First-principles data

1. CH-covered Ir(100), 1.19 nm² cell: rev-vdW-DF2 work function (6.7 per nm²) 4.53 eV, mean Bader charge per adsorbate (6.7 per nm²) -0.42 e, work function (7.6 per nm²) 4.42 eV, mean Bader charge per adsorbate (7.6 per nm²) -0.41 e, work function (8.4 per nm²) 4.30 eV, mean Bader charge per adsorbate (8.4 per nm²) -0.39 e
2. Cu2Al3 in P-3m1, free-standing 1.09 nm diameter [0001] nanowire, 32 atoms per repeat, as Al19Cu13: PBEsol on rescaled r2SCAN geometries (remark: this method missed its lab check on elements' work functions) work function 4.46 eV
3. PtAl in P213, freestanding 1.22 nm (100) film, 10 atomic layers, both faces Al/Pt-terminated and cut 0.92 Å above the next Al/Pt layer, with 4.2 H atoms/nm² adsorbed in an ordered layer on the top face: r²SCAN (remark: this method missed its lab check on elements' work functions) work function (mean of the top and bottom faces) 4.71 eV
4. H/Mo(100) with 7.6 H atoms nm⁻² adsorbed on the originally clean surface, 0.79 nm² cell: r2SCAN+rVV10 (remark: r2SCAN+rVV10's magnetism here may be an artefact; this method missed its lab check on level shifts) work function 4.74 eV, change in work function from the unmodified surface 0.59 eV
5. initially bare Rh(100), after adsorbing 10.5 H per nm², 1.15 nm² cell: r2SCAN+rVV10 (remark: its electronic state is in doubt; r2SCAN+rVV10's magnetism here may be an artefact; this method missed its lab check on level shifts) work function 5.65 eV, change in work function from the unmodified surface 0.44 eV
6. hafnium disilicide (HfSi2) in Cmcm, unsupported nanowire of diameter 1.48 nm with its axis along [100], made, 39 atoms per repeat, as Hf13Si26: r²SCAN (remark: this method missed its lab check on elements' work functions; partly reconstructed from the ideal cut) work function 4.08 eV
7. Ni in Fm-3m, free-standing 0.8 nm thick (111) film, 4 atomic layers: RPBE on rescaled PBEsol geometries (remark: this method missed its lab check on elements' work functions) work function 4.85 eV
8. Pt2Al3 in P-3m1, unsupported nanowire of diameter 0.75 nm with its axis along [10-10], made, 20 atoms per repeat, as Al12Pt8: RPBE on rescaled r2SCAN geometries (remark: this method missed its lab check on elements' work functions; partly reconstructed from the ideal cut; a lower structure may have been missed; counted from a Fermi level inside its gap) work function 4.27 eV
9. adlayer of Al(CH3) on the Al termination of Ni2Al3(10-11), 1.21 nm² cell: rev-vdW-DF2 work function (9.1 per nm²) 4.34 eV, mean Bader charge per adsorbate (9.1 per nm²) -0.10 e, work function (9.9 per nm²) 4.25 eV, mean Bader charge per adsorbate (9.9 per nm²) -0.09 e, work function (10.8 per nm²) 4.24 eV
10. scandium trialuminide (Al3Sc) in Pm-3m, freestanding 1.3 nm (110) film, 9 atomic layers, both faces Al-terminated, with 4.2 H atoms/nm² adsorbed in an ordered layer on the top face: RPBE on rescaled r2SCAN geometries (remark: this method missed its lab check on elements' work functions) work function (mean of the top and bottom faces) 3.96 eV
11. one Nb atom on free-standing monolayer 1T-TiS2 with two S vacancies, one in each face and as close as they can be, where it lands, in a periodic sheet of 46 atoms: r2SCAN+rVV10 work function (on the atom's side) 5.10 eV
12. adlayer of atomic Al on Al/Cu-terminated θ-CuAl2(101), 1.41 nm² cell: rev-vdW-DF2 (remark: lies above a mixture of thinner and denser layers in rev-vdW-DF2) work function (6.4 per nm²) 4.26 eV, mean Bader charge per adsorbate (6.4 per nm²) 0.17 e, work function (8.5 per nm²) 4.23 eV, mean Bader charge per adsorbate (8.5 per nm²) 0.15 e, work function (10.7 per nm²) 4.35 eV, mean Bader charge per adsorbate (10.7 per nm²) 0.18 e